Calculated properties

Q: What does r2SCAN give for the (001) Ag$_{16}$PbMg$_{7}$Ge$_{8}$Se$_{32}$ surface (P1, No. 1)?
A: The surface formation energy is 0.4 J m⁻².

Q: What does r2SCAN+rVV10 give for the (40$\bar{3}$) surface of niobium oxytriiodide (NbOI$_{3}$) (C2, No. 5)?
A: The surface formation energy is 0.1 J m⁻².

Q: What does r2SCAN give for the (111) LaNiInH$_{2}$ surface (Amm2, No. 38) (no spin)?
A: The surface formation energy is 0.9 J m⁻².

Q: What does r2SCAN give for the (10$\bar{1}$0) CuAs surface (P6$_{3}$/mmc, No. 194)?
A: The surface formation energy is 0.5 J m⁻².